crystal, system, functional, new Ge-F bond length in the product [Å], new Ge-H bond length in the product [Å]
Ge(100)(2×1) with two Br atoms per dimer (one on each Ge), "etch step (*Ge)2(*GeBr)GeBr + HF(g) → (*Ge)2GeBrF + *GeHBr (HF breaking the Ge-Ge dimer bond), 1.28 nm² surface cell", r²SCAN+rVV10, 1.75, 1.55